Computed values

formula	symmetry	case	theory	remark	heat of formation [eV per atom]	experimental value
GaRhZn2	#11	-	PBEsol	-	-0.37	-
Bi2GeLa6	#38	-	mBEEF	doubtful: it includes the strain energy of another functional's geometry	-0.77	-
Se4SnZr	#10	-	r²SCAN+rVV10	-	-0.95	-
C11H20P2O3	P1	-	MS1	doubtful: it includes the strain energy of another functional's geometry	-0.31	-
CdHg2Te4Zn	#160	-	r2SCAN	-	-0.36	-
S2Te4Ti3	#156	-	HSE06+D3(BJ)	doubtful: it includes the strain energy of another functional's geometry	-1.04	-
CGe6PbSi6	#8	-	r2SCAN	-	0.20	-
VNb2Mo4	R3m	-	PET-OMAD-S (machine-learned potential)	-	0.32	-
CO8Rb3V	#8	-	HSE06	-	-1.72	-
TiPt3Au2	Cmmm	-	r²SCAN+rVV10	-	-0.50	-
O4Pb2V	#139	-	r2SCAN	-	-1.78	-
Ge3Rb2Te5	#12	-	r²SCAN+SOC	doubtful: it includes the strain energy of another functional's geometry	-0.45	-
HfO8Ti3	#71	-	HSE06	-	-3.27	-
Cd6PbS2Te8Zn3	#1	-	MACE-MPA-0 (machine-learned potential)	-	-0.47	-
Cu2S5Y2	#84	-	PET-OMat-S (machine-learned potential)	-	-1.12	-
AgBa2O4Sc	#123	-	PBEsol	-	-2.58	-
CuO3Se	#11	-	SevenNet-0 (machine-learned potential)	-	-0.50	CuO3Se (phase not stated): formation enthalpy -386.9 kJ/mol, or -0.80199 eV/atom (single crystal, 298.15 K, solution calorimetry)
W2Co3Al	P4/mmm	-	r2SCAN	-	-0.07	-
Mg2S4Si	#164	-	HSE06	doubtful: it includes the strain energy of another functional's geometry	-1.21	-
Cu2HgSnTe4	#40	-	LDA	doubtful: it includes the strain energy of another functional's geometry	-0.09	-
Cr7Se8	#12	-	MACE-MPA-0 (machine-learned potential)	-	-0.40	-
MoSiO2	P3m1	-	HSE06	doubtful: it includes the strain energy of another functional's geometry	-1.12	-
O5Sb2	#55	-	SevenNet-0 (machine-learned potential)	-	-1.24	O5Sb2 (C2/c): formation enthalpy -230 kcal/mol (291 K)
CoNiP2Sr	#22	F222 order	SCAN+rVV10	doubtful: it includes the strain energy of another functional's geometry	-0.85	-
GaIn3P2Sb2	#6	-	MACE-MPA-0 (machine-learned potential)	-	-0.11	-
KIn6	Pm-3m	-	N12	-	0.31	-
Rb2S4Sn2Sr	#12	-	MACE-MPA-0 (machine-learned potential)	-	-1.09	-
FNbO3Tl2	#107	-	r2SCAN	-	-2.25	-
CoMg5Ni2O8	#123	-	r2SCAN	not the ground state	-2.26	-
Hg2GeTe4	I-42m	-	PET-OMAD-S (machine-learned potential)	-	-0.06	-
VCuGa2	P4/mmm	-	N12	-	-0.30	-
BSb2Sc4	#139	-	optB88-vdW	-	-0.83	-